Simulation summary

At the DFT-r2SCAN level, a (010)-oriented slab of La2C2O (approximately 9 Å thick, indexed in the ordered unit cell, with Si on the outermost C sites) shows a work function Φ of 3.30 eV. According to DFT-HSE06, the (100) surface of ordered Sn0.5Ge0.5S0.5Se0.5 [Pmmn] (6.0 Å thick layer) (remark: doubtful) has a work function Φ of 4.19 eV. At the DFT-r2SCAN level, a Se dopant on an O site in Ti6O [P-31c] (substituted fraction x = 1/6) shows a ΔE_sub of 5.40 eV. At the r2SCAN+SOC level, the (100) surface of La2Cu2Ga [Immm] (6.4 Å thick layer) (remark: doubtful: it includes the strain energy of another functional's geometry) shows a specific surface energy of 1.01 J/m2. According to DFT (LDA), a nanosheet of Li2ReBr6 [P-31m] (2-layer slab) (remark: not the ground state) has an electron affinity (EA) of 5.68 eV. At the r2SCAN+D3(BJ)-ATM level, a neutral Mg vacancy (site 2 of 2) in Mg2HfSnO6 [R3] (40-atom cell) shows a total spin magnetic moment of the cell of 2 Bohr magnetons and a largest atomic spin magnetic moment of 0.325 Bohr magnetons. According to DFT-r2SCAN, a neutral Ti antisite on the vanadium site (site 2 of 2) in TiTaV2O6 [R3] (40 atoms per supercell) (remark: doubtful) has a mean outward displacement of first-shell atoms from the defect site of -0.033 Å and a maximum change in position of a host atom of 0.051 Å. At the DFT-PBEsol level, a Zr dopant on a Hf site in HfPtSi [Pnma] (substituted fraction x = 1/8) shows a ΔE_sub of -0.23 eV. At the EV93 level, the (11-20) surface of RbLi2BiCl6 [R-3] (13.1 Å thick layer) (remark: doubtful: the cells may differ in a second way, such as a distortion that only some of them made, so their differences needn't come from the stated change) shows an ionization potential of 6.58 eV. According to SG4, Mg3Y3Cu2Ga [P-62m] has a near-Fermi-level density of states (DOS, window half-width ≈ 0.4 eV) of 0.733 states/eV per atom. At the DFT-PBEsol level, the (0001) surface of Zr6Ti12O [R-3m] (9.6 Å thick layer) shows a specific surface energy of 2.08 J/m2. According to DFT-r2SCAN, a neutral Zn vacancy (next to 2 S and 2 Se) in ordered Cd0.25Zn0.75S0.75Se0.25 [Pma2] (32 atoms per supercell) (remark: doubtful: the moment doesn't fit the electron count, so bands are partly filled on this k-mesh) has a total spin magnetic moment of the cell of 0.889 Bohr magnetons and a largest atomic spin magnetic moment of 0.176 Bohr magnetons.